Relaxed structures from a DFT study of a neutral S atom on Si's site in clean Si(001)-2×1, with its top layer of Sb

They can include metastable forms and reference structures, such as a clean host or a free molecule. Learned potentials proposed many of the starting structures, and made any amorphous part.

A slab (H32SSb16Si207), relaxed in r2SCAN+rVV10 with the first 64 atoms held:
256
Lattice="15.3748 0 0 0 15.3748 0 0 0 32.5" pbc="T T F"
H 1.133 1.922 6
H 2.711 1.922 6
H 4.977 1.922 6
H 6.554 1.922 6
H 8.82 1.922 6
H 10.398 1.922 6
H 12.664 1.922 6
H 14.242 1.922 6
H 1.133 5.766 6
H 2.711 5.766 6
H 4.977 5.766 6
H 6.554 5.766 6
H 8.82 5.766 6
H 10.398 5.766 6
H 12.664 5.766 6
H 14.242 5.766 6
H 1.133 9.609 6
H 2.711 9.609 6
H 4.977 9.609 6
H 6.554 9.609 6
H 8.82 9.609 6
H 10.398 9.609 6
H 12.664 9.609 6
H 14.242 9.609 6
H 1.133 13.453 6
H 2.711 13.453 6
H 4.977 13.453 6
H 6.554 13.453 6
H 8.82 13.453 6
H 10.398 13.453 6
H 12.664 13.453 6
H 14.242 13.453 6
Si 0 1.922 6.968
Si 3.844 1.922 6.968
Si 7.687 1.922 6.968
Si 11.531 1.922 6.968
Si 0 5.766 6.968
Si 3.844 5.766 6.968
Si 7.687 5.766 6.968
Si 11.531 5.766 6.968
Si 0 9.609 6.968
Si 3.844 9.609 6.968
Si 7.687 9.609 6.968
Si 11.531 9.609 6.968
Si 0 13.453 6.968
Si 3.844 13.453 6.968
Si 7.687 13.453 6.968
Si 11.531 13.453 6.968
Si 0 0 8.327
Si 3.844 0 8.327
Si 7.687 0 8.327
Si 11.531 0 8.327
Si 0 3.844 8.327
Si 3.844 3.844 8.327
Si 7.687 3.844 8.327
Si 11.531 3.844 8.327
Si 0 7.687 8.327
Si 3.844 7.687 8.327
Si 7.687 7.687 8.327
Si 11.531 7.687 8.327
Si 0 11.531 8.327
Si 3.844 11.531 8.327
Si 7.687 11.531 8.327
Si 11.531 11.531 8.327
Si 1.921 0 9.682
Si 5.766 0 9.686
Si 9.61 0 9.681
Si 13.453 0.001 9.685
Si 1.921 3.843 9.683
Si 5.766 3.843 9.687
Si 9.609 3.843 9.681
Si 13.453 3.843 9.687
Si 1.921 7.688 9.683
Si 5.766 7.688 9.687
Si 9.609 7.688 9.682
Si 13.453 7.688 9.688
Si 1.921 11.532 9.682
Si 5.766 11.531 9.686
Si 9.61 11.531 9.681
Si 13.453 11.531 9.686
Si 1.921 1.92 11.039
Si 5.766 1.921 11.048
Si 9.61 1.921 11.037
Si 13.453 1.921 11.048
Si 1.921 5.765 11.039
Si 5.766 5.765 11.048
Si 9.61 5.765 11.037
Si 13.453 5.765 11.048
Si 1.921 9.611 11.04
Si 5.767 9.61 11.048
Si 9.61 9.61 11.037
Si 13.454 9.611 11.049
Si 1.919 13.453 11.039
Si 5.766 13.453 11.046
Si 9.61 13.453 11.036
Si 13.451 13.454 11.043
Si 0.005 1.918 12.404
Si 3.839 1.919 12.401
Si 7.695 1.919 12.401
Si 11.525 1.92 12.402
Si 0.004 5.765 12.404
Si 3.838 5.765 12.401
Si 7.695 5.765 12.401
Si 11.525 5.765 12.401
Si 0.005 9.613 12.405
Si 3.839 9.612 12.401
Si 7.695 9.611 12.401
Si 11.525 9.611 12.402
Si -0.001 13.454 12.399
Si 3.838 13.453 12.398
Si 7.695 13.454 12.398
Si 11.526 13.454 12.399
Si 0.007 3.841 13.762
Si 3.835 3.841 13.758
Si 7.698 3.842 13.759
Si 11.522 3.842 13.76
Si 0.007 7.688 13.761
Si 3.834 7.689 13.758
Si 7.698 7.688 13.758
Si 11.522 7.688 13.759
Si 0.003 11.538 13.763
Si 3.837 11.535 13.759
Si 7.7 11.535 13.76
Si 11.523 11.535 13.76
Si 0.004 15.371 13.765
Si 3.836 15.371 13.76
Si 7.7 15.372 13.761
Si 11.523 15.372 13.761
Si 1.922 3.839 15.136
Si 5.767 3.839 15.097
Si 9.611 3.84 15.138
Si 13.45 3.839 15.104
Si 1.921 7.69 15.136
Si 5.767 7.69 15.096
Si 9.611 7.689 15.137
Si 13.45 7.688 15.103
Si 1.921 11.544 15.132
Si 5.77 11.539 15.099
Si 9.613 11.539 15.139
Si 13.447 11.533 15.108
Si 1.922 15.366 15.136
Si 5.769 15.369 15.1
Si 9.613 15.369 15.14
Si 13.447 15.373 15.109
Si 5.767 1.915 16.446
Si 5.766 5.765 16.441
Si 5.767 9.615 16.443
Si 1.917 1.911 16.497
Si 9.613 1.916 16.504
Si 13.444 1.921 16.463
Si 1.921 5.764 16.498
Si 9.611 5.764 16.501
Si 13.451 5.763 16.451
Si 1.912 9.623 16.489
Si 9.613 9.616 16.5
Si 13.444 9.608 16.458
Si 1.938 13.454 16.518
Si 5.777 13.454 16.463
Si 9.613 13.454 16.518
Si 13.448 13.453 16.465
Si 3.868 1.902 17.822
Si 7.663 1.905 17.83
Si 15.345 1.916 17.836
Si 3.874 5.765 17.825
Si 7.658 5.763 17.826
Si 11.558 5.761 17.839
Si 15.346 5.764 17.831
Si 3.861 9.636 17.809
Si 7.664 9.625 17.825
Si 15.344 9.614 17.832
Si 15.354 13.451 17.835
Si 11.55 1.919 17.857
Si 11.551 9.607 17.851
Si 3.894 13.459 17.861
Si 7.667 13.456 17.859
Si 11.556 13.453 17.862
Si 3.853 7.715 19.146
Si 3.918 0.01 19.224
Si 7.661 0.005 19.222
Si 11.567 0.002 19.227
Si 3.865 3.825 19.163
Si 7.646 3.831 19.171
Si 15.331 3.841 19.189
Si 11.56 3.85 19.213
Si 7.647 7.698 19.165
Si 11.56 7.675 19.205
Si 15.329 7.689 19.184
Si 3.906 11.528 19.212
Si 7.656 11.527 19.213
Si 11.568 11.524 19.219
Si 15.341 11.532 19.196
Si 15.347 15.369 19.194
Si 1.937 0 20.469
Si 9.61 0.012 20.522
Si 1.92 3.84 20.459
Si 9.584 3.828 20.484
Si 1.917 7.693 20.454
Si 9.587 7.684 20.476
Si 5.736 7.759 20.549
Si 1.932 11.534 20.466
Si 9.608 11.516 20.506
Si 5.75 3.793 20.577
Si 13.455 3.836 20.634
Si 13.454 7.688 20.627
Si 13.464 11.53 20.643
Si 13.472 15.364 20.638
Si 5.802 0.029 20.691
Si 5.788 11.521 20.671
Si 1.95 1.923 21.791
Si 1.929 5.768 21.776
Si 5.704 5.791 21.788
Si 9.509 5.757 21.8
Si 1.937 9.611 21.786
Si 9.603 9.582 21.833
Si 9.606 13.444 21.828
Si 1.935 13.454 21.795
Si 9.611 1.941 21.862
Si 13.488 1.909 22.023
Si 13.422 5.766 22.01
Si 13.473 9.604 22.028
Si 13.463 13.448 22.043
Si 5.843 1.965 22.102
Si 5.811 9.585 22.066
Si 5.789 13.454 22.055
S 7.599 5.74 22.987
Si 3.764 1.93 23.249
Si 0.103 5.766 23.234
Si 3.775 5.771 23.205
Si 0.131 9.607 23.25
Si 3.75 9.607 23.243
Si 0.142 1.923 23.251
Si 11.477 1.907 23.257
Si 11.372 5.739 23.263
Si 7.838 9.443 23.346
Si 11.448 9.595 23.253
Si 7.807 13.432 23.305
Si 11.431 13.443 23.27
Si 0.127 13.453 23.258
Si 3.745 13.454 23.257
Si 7.872 2.073 23.414
Sb 0.468 0.004 24.938
Sb 3.415 0.008 24.935
Sb 0.474 3.854 24.924
Sb 3.425 3.864 24.91
Sb 0.469 7.679 24.925
Sb 3.42 7.676 24.91
Sb 0.463 11.527 24.937
Sb 3.411 11.525 24.933
Sb 11.109 11.508 24.947
Sb 8.175 0.024 24.986
Sb 11.342 3.812 24.973
Sb 11.215 7.678 24.961
Sb 8.167 11.453 24.973
Sb 11.115 15.37 24.951
Sb 8.359 7.532 25.116
Sb 8.516 3.806 25.317

A slab (H32SSb16Si207), relaxed in r2SCAN+rVV10 with the first 64 atoms held:
256
Lattice="15.3748 0 0 0 15.3748 0 0 0 32.5" pbc="T T F"
H 1.133 1.922 6
H 2.711 1.922 6
H 4.977 1.922 6
H 6.554 1.922 6
H 8.82 1.922 6
H 10.398 1.922 6
H 12.664 1.922 6
H 14.242 1.922 6
H 1.133 5.766 6
H 2.711 5.766 6
H 4.977 5.766 6
H 6.554 5.766 6
H 8.82 5.766 6
H 10.398 5.766 6
H 12.664 5.766 6
H 14.242 5.766 6
H 1.133 9.609 6
H 2.711 9.609 6
H 4.977 9.609 6
H 6.554 9.609 6
H 8.82 9.609 6
H 10.398 9.609 6
H 12.664 9.609 6
H 14.242 9.609 6
H 1.133 13.453 6
H 2.711 13.453 6
H 4.977 13.453 6
H 6.554 13.453 6
H 8.82 13.453 6
H 10.398 13.453 6
H 12.664 13.453 6
H 14.242 13.453 6
Si 0 1.922 6.968
Si 3.844 1.922 6.968
Si 7.687 1.922 6.968
Si 11.531 1.922 6.968
Si 0 5.766 6.968
Si 3.844 5.766 6.968
Si 7.687 5.766 6.968
Si 11.531 5.766 6.968
Si 0 9.609 6.968
Si 3.844 9.609 6.968
Si 7.687 9.609 6.968
Si 11.531 9.609 6.968
Si 0 13.453 6.968
Si 3.844 13.453 6.968
Si 7.687 13.453 6.968
Si 11.531 13.453 6.968
Si 0 0 8.327
Si 3.844 0 8.327
Si 7.687 0 8.327
Si 11.531 0 8.327
Si 0 3.844 8.327
Si 3.844 3.844 8.327
Si 7.687 3.844 8.327
Si 11.531 3.844 8.327
Si 0 7.687 8.327
Si 3.844 7.687 8.327
Si 7.687 7.687 8.327
Si 11.531 7.687 8.327
Si 0 11.531 8.327
Si 3.844 11.531 8.327
Si 7.687 11.531 8.327
Si 11.531 11.531 8.327
Si 1.921 0 9.682
Si 5.766 0 9.686
Si 9.61 0 9.681
Si 13.453 0.001 9.686
Si 1.921 3.843 9.683
Si 5.766 3.843 9.687
Si 9.609 3.843 9.682
Si 13.453 3.843 9.688
Si 1.921 7.688 9.683
Si 5.766 7.688 9.687
Si 9.609 7.688 9.682
Si 13.453 7.688 9.688
Si 1.921 11.531 9.682
Si 5.766 11.531 9.686
Si 9.61 11.531 9.681
Si 13.453 11.53 9.686
Si 1.921 1.92 11.04
Si 5.766 1.921 11.048
Si 9.61 1.921 11.037
Si 13.453 1.921 11.049
Si 1.921 5.766 11.039
Si 5.766 5.766 11.048
Si 9.61 5.766 11.037
Si 13.453 5.766 11.048
Si 1.921 9.611 11.04
Si 5.767 9.61 11.048
Si 9.61 9.61 11.037
Si 13.454 9.611 11.049
Si 1.919 13.453 11.039
Si 5.766 13.453 11.046
Si 9.61 13.453 11.036
Si 13.451 13.453 11.043
Si 0.005 1.918 12.405
Si 3.839 1.919 12.401
Si 7.695 1.919 12.401
Si 11.525 1.92 12.402
Si 0.004 5.766 12.404
Si 3.838 5.766 12.401
Si 7.694 5.765 12.401
Si 11.525 5.766 12.401
Si 0.005 9.613 12.405
Si 3.839 9.612 12.401
Si 7.695 9.612 12.401
Si 11.525 9.611 12.402
Si -0.001 13.453 12.399
Si 3.838 13.453 12.398
Si 7.695 13.453 12.398
Si 11.526 13.453 12.398
Si 0.007 3.842 13.762
Si 3.835 3.842 13.758
Si 7.698 3.842 13.758
Si 11.522 3.843 13.759
Si 0.007 7.69 13.762
Si 3.835 7.689 13.758
Si 7.698 7.689 13.758
Si 11.522 7.689 13.759
Si 0.003 11.537 13.764
Si 3.837 11.535 13.76
Si 7.7 11.534 13.76
Si 11.523 11.535 13.76
Si 0.003 15.369 13.764
Si 3.837 15.371 13.76
Si 7.7 15.371 13.76
Si 11.523 15.372 13.76
Si 1.922 3.84 15.135
Si 5.767 3.84 15.096
Si 9.61 3.841 15.138
Si 13.45 3.841 15.103
Si 1.922 7.691 15.136
Si 5.767 7.691 15.096
Si 9.61 7.69 15.138
Si 13.45 7.69 15.103
Si 1.921 11.543 15.133
Si 5.77 11.538 15.1
Si 9.613 11.538 15.14
Si 13.447 11.533 15.109
Si 1.921 15.363 15.133
Si 5.77 15.367 15.1
Si 9.612 15.368 15.14
Si 13.447 15.373 15.109
Si 5.767 1.915 16.445
Si 5.766 5.765 16.441
Si 5.767 9.616 16.445
Si 1.914 1.908 16.491
Si 9.613 1.915 16.502
Si 13.443 1.922 16.461
Si 1.921 5.765 16.497
Si 9.611 5.766 16.501
Si 13.45 5.766 16.451
Si 1.914 9.623 16.492
Si 9.613 9.616 16.502
Si 13.443 9.609 16.461
Si 1.94 13.453 16.519
Si 5.778 13.453 16.464
Si 9.613 13.453 16.519
Si 13.448 13.453 16.466
Si 3.864 1.897 17.814
Si 7.664 1.906 17.828
Si 15.345 1.916 17.833
Si 3.873 5.766 17.824
Si 7.658 5.766 17.826
Si 11.557 5.766 17.839
Si 15.347 5.766 17.83
Si 3.864 9.634 17.814
Si 7.664 9.625 17.828
Si 15.345 9.615 17.833
Si 15.355 13.453 17.835
Si 11.55 1.922 17.854
Si 11.55 9.609 17.854
Si 3.896 13.452 17.863
Si 7.668 13.453 17.861
Si 11.556 13.453 17.863
Si 3.914 0.007 19.219
Si 7.659 0.005 19.219
Si 11.568 0.005 19.224
Si 3.857 3.819 19.151
Si 7.646 3.832 19.168
Si 15.329 3.841 19.185
Si 11.558 3.854 19.21
Si 3.858 7.712 19.152
Si 7.646 7.699 19.169
Si 11.559 7.678 19.21
Si 15.329 7.69 19.185
Si 3.915 11.524 19.22
Si 7.66 11.526 19.219
Si 11.568 11.526 19.224
Si 15.346 11.535 19.194
Si 15.345 15.371 19.194
Si 1.936 -0.001 20.467
Si 9.609 0.015 20.516
Si 1.917 3.839 20.455
Si 9.584 3.84 20.483
Si 1.918 7.692 20.455
Si 9.584 7.691 20.483
Si 1.936 11.532 20.467
Si 9.61 11.516 20.517
Si 5.739 3.781 20.559
Si 13.454 3.84 20.629
Si 5.74 7.75 20.56
Si 13.454 7.692 20.629
Si 13.47 11.536 20.639
Si 13.469 15.37 20.64
Si 5.798 0.021 20.684
Si 5.799 11.509 20.685
Si 1.944 1.922 21.787
Si 9.608 1.948 21.85
Si 1.925 5.765 21.774
Si 5.7 5.765 21.779
Si 9.495 5.766 21.807
Si 1.945 9.609 21.788
Si 1.937 13.453 21.795
Si 9.607 13.453 21.829
Si 9.608 9.583 21.85
Si 13.483 1.918 22.024
Si 13.418 5.765 22.007
Si 13.483 9.614 22.023
Si 13.465 13.453 22.042
Si 5.83 1.959 22.087
Si 5.831 9.571 22.089
Si 5.791 13.453 22.057
S 7.58 5.766 22.981
Si 0.138 1.924 23.249
Si 3.758 1.928 23.245
Si 0.099 5.765 23.231
Si 3.773 5.766 23.199
Si 0.139 9.607 23.249
Si 3.759 9.603 23.246
Si 11.465 1.923 23.254
Si 11.368 5.767 23.262
Si 11.467 9.61 23.254
Si 0.129 13.453 23.257
Si 3.746 13.453 23.258
Si 7.81 13.453 23.309
Si 11.433 13.454 23.27
Si 7.86 2.091 23.387
Si 7.861 9.44 23.389
Sb 0.466 0.004 24.937
Sb 3.414 0.008 24.934
Sb 11.117 0.01 24.949
Sb 0.471 3.854 24.923
Sb 3.421 3.862 24.908
Sb 0.47 7.677 24.923
Sb 3.42 7.669 24.908
Sb 0.466 11.526 24.937
Sb 3.414 11.523 24.935
Sb 11.117 11.523 24.949
Sb 8.176 0.053 24.981
Sb 11.297 3.833 24.97
Sb 11.304 7.7 24.969
Sb 8.176 11.479 24.982
Sb 8.455 3.919 25.226
Sb 8.464 7.614 25.231

A slab (H32SSb16Si207), relaxed in r2SCAN+rVV10 with the first 64 atoms held:
256
Lattice="15.3748 0 0 0 15.3748 0 0 0 32.5" pbc="T T F"
H 1.133 1.922 6
H 2.711 1.922 6
H 4.977 1.922 6
H 6.554 1.922 6
H 8.82 1.922 6
H 10.398 1.922 6
H 12.664 1.922 6
H 14.242 1.922 6
H 1.133 5.766 6
H 2.711 5.766 6
H 4.977 5.766 6
H 6.554 5.766 6
H 8.82 5.766 6
H 10.398 5.766 6
H 12.664 5.766 6
H 14.242 5.766 6
H 1.133 9.609 6
H 2.711 9.609 6
H 4.977 9.609 6
H 6.554 9.609 6
H 8.82 9.609 6
H 10.398 9.609 6
H 12.664 9.609 6
H 14.242 9.609 6
H 1.133 13.453 6
H 2.711 13.453 6
H 4.977 13.453 6
H 6.554 13.453 6
H 8.82 13.453 6
H 10.398 13.453 6
H 12.664 13.453 6
H 14.242 13.453 6
Si 0 1.922 6.968
Si 3.844 1.922 6.968
Si 7.687 1.922 6.968
Si 11.531 1.922 6.968
Si 0 5.766 6.968
Si 3.844 5.766 6.968
Si 7.687 5.766 6.968
Si 11.531 5.766 6.968
Si 0 9.609 6.968
Si 3.844 9.609 6.968
Si 7.687 9.609 6.968
Si 11.531 9.609 6.968
Si 0 13.453 6.968
Si 3.844 13.453 6.968
Si 7.687 13.453 6.968
Si 11.531 13.453 6.968
Si 0 0 8.327
Si 3.844 0 8.327
Si 7.687 0 8.327
Si 11.531 0 8.327
Si 0 3.844 8.327
Si 3.844 3.844 8.327
Si 7.687 3.844 8.327
Si 11.531 3.844 8.327
Si 0 7.687 8.327
Si 3.844 7.687 8.327
Si 7.687 7.687 8.327
Si 11.531 7.687 8.327
Si 0 11.531 8.327
Si 3.844 11.531 8.327
Si 7.687 11.531 8.327
Si 11.531 11.531 8.327
Si 1.921 0 9.682
Si 5.766 0 9.687
Si 9.61 0 9.681
Si 13.453 0 9.686
Si 1.921 3.843 9.683
Si 5.766 3.844 9.687
Si 9.609 3.844 9.682
Si 13.453 3.843 9.688
Si 1.922 7.688 9.682
Si 5.766 7.688 9.687
Si 9.609 7.688 9.681
Si 13.453 7.688 9.687
Si 1.921 11.531 9.682
Si 5.766 11.531 9.686
Si 9.61 11.531 9.681
Si 13.453 11.53 9.686
Si 1.921 1.921 11.04
Si 5.766 1.921 11.048
Si 9.61 1.921 11.037
Si 13.453 1.921 11.049
Si 1.921 5.766 11.039
Si 5.766 5.766 11.048
Si 9.61 5.766 11.037
Si 13.453 5.766 11.048
Si 1.921 9.611 11.039
Si 5.766 9.61 11.048
Si 9.61 9.61 11.037
Si 13.453 9.61 11.048
Si 1.92 13.453 11.039
Si 5.766 13.452 11.046
Si 9.61 13.452 11.036
Si 13.452 13.452 11.044
Si 0.005 1.919 12.405
Si 3.839 1.92 12.401
Si 7.695 1.92 12.401
Si 11.525 1.92 12.402
Si 0.004 5.767 12.404
Si 3.838 5.767 12.401
Si 7.694 5.767 12.401
Si 11.525 5.767 12.402
Si 0.005 9.612 12.404
Si 3.838 9.612 12.401
Si 7.695 9.611 12.401
Si 11.525 9.611 12.402
Si 0 13.45 12.4
Si 3.838 13.452 12.398
Si 7.695 13.452 12.399
Si 11.526 13.452 12.399
Si 0.007 3.844 13.761
Si 3.834 3.843 13.758
Si 7.699 3.843 13.758
Si 11.522 3.844 13.759
Si 0.007 7.691 13.763
Si 3.835 7.69 13.759
Si 7.698 7.69 13.759
Si 11.522 7.69 13.76
Si 0.005 11.533 13.766
Si 3.835 11.534 13.761
Si 7.699 11.533 13.761
Si 11.523 11.533 13.762
Si 0.003 15.368 13.763
Si 3.837 15.371 13.759
Si 7.699 15.371 13.759
Si 11.523 15.371 13.76
Si 1.921 3.842 15.135
Si 5.767 3.842 15.095
Si 9.611 3.843 15.137
Si 13.45 3.845 15.103
Si 1.922 7.693 15.138
Si 5.767 7.693 15.097
Si 9.611 7.692 15.139
Si 13.451 7.693 15.104
Si 1.921 11.536 15.139
Si 5.768 11.536 15.1
Si 9.612 11.536 15.141
Si 13.448 11.532 15.109
Si 1.921 15.361 15.132
Si 5.769 15.367 15.099
Si 9.612 15.367 15.138
Si 13.447 15.372 15.108
Si 5.766 1.917 16.441
Si 5.766 5.767 16.441
Si 5.767 9.616 16.449
Si 1.911 1.908 16.487
Si 9.613 1.916 16.498
Si 13.446 1.924 16.456
Si 1.921 5.768 16.499
Si 9.612 5.768 16.501
Si 13.452 5.77 16.451
Si 1.92 9.617 16.504
Si 9.613 9.615 16.507
Si 13.445 9.611 16.464
Si 1.935 13.45 16.517
Si 5.775 13.451 16.461
Si 9.612 13.452 16.518
Si 13.448 13.452 16.465
Si 3.86 1.895 17.806
Si 7.663 1.907 17.822
Si 11.552 1.925 17.846
Si 15.344 1.917 17.832
Si 3.874 5.767 17.826
Si 7.658 5.77 17.826
Si 11.558 5.775 17.839
Si 15.347 5.769 17.833
Si 3.873 9.624 17.831
Si 7.662 9.627 17.833
Si 15.346 9.615 17.839
Si 15.352 13.456 17.837
Si 11.552 9.615 17.859
Si 3.891 13.442 17.857
Si 7.665 13.448 17.856
Si 11.556 13.453 17.861
Si 3.853 3.817 19.144
Si 3.897 0 19.202
Si 7.651 0.002 19.206
Si 11.568 0.009 19.215
Si 15.335 0.001 19.198
Si 7.647 3.835 19.163
Si 15.33 3.842 19.183
Si 11.565 3.858 19.199
Si 3.874 7.699 19.176
Si 7.646 7.701 19.175
Si 11.563 7.685 19.216
Si 15.333 7.69 19.194
Si 3.919 11.52 19.227
Si 7.661 11.527 19.225
Si 11.566 11.532 19.23
Si 15.348 11.539 19.195
Si 9.605 0.013 20.494
Si 1.918 3.838 20.454
Si 5.735 3.767 20.547
Si 9.591 3.849 20.467
Si 1.924 7.69 20.464
Si 9.584 7.719 20.485
Si 1.938 11.53 20.47
Si 9.608 11.524 20.528
Si 1.927 15.37 20.465
Si 13.458 0.006 20.647
Si 13.455 3.845 20.625
Si 5.761 7.727 20.597
Si 13.457 7.697 20.641
Si 13.472 11.546 20.638
Si 5.803 11.499 20.694
Si 5.776 15.373 20.655
Si 1.927 1.919 21.785
Si 9.597 1.948 21.815
Si 5.707 5.719 21.809
Si 1.934 5.761 21.779
Si 9.538 5.781 21.785
Si 1.953 9.608 21.795
Si 1.932 13.451 21.796
Si 9.602 13.471 21.827
Si 9.61 9.6 21.875
Si 5.789 1.929 22.045
Si 13.462 1.935 22.033
Si 13.43 5.762 22.012
Si 13.49 9.629 22.025
Si 13.459 13.462 22.045
Si 5.853 9.565 22.111
Si 5.786 13.453 22.053
S 7.636 5.815 22.995
Si 3.741 1.92 23.24
Si 0.109 5.764 23.238
Si 3.775 5.758 23.218
Si 0.123 1.925 23.252
Si 11.427 1.95 23.253
Si 7.812 2.081 23.304
Si 11.382 5.818 23.265
Si 0.144 9.61 23.252
Si 3.769 9.601 23.252
Si 11.482 9.637 23.263
Si 3.743 13.45 23.256
Si 0.124 13.452 23.258
Si 7.802 13.493 23.304
Si 11.426 13.471 23.273
Si 7.876 9.477 23.436
Sb 0.458 0.003 24.937
Sb 3.406 0.004 24.933
Sb 11.098 0.036 24.946
Sb 3.418 3.847 24.915
Sb 0.469 3.85 24.928
Sb 11.119 3.877 24.947
Sb 0.475 7.679 24.927
Sb 3.428 7.67 24.917
Sb 0.469 11.528 24.94
Sb 3.417 11.523 24.937
Sb 8.156 0.101 24.965
Sb 8.248 4.06 25.009
Sb 11.359 7.736 24.976
Sb 8.167 11.534 24.989
Sb 11.105 11.549 24.958
Sb 8.546 7.818 25.381
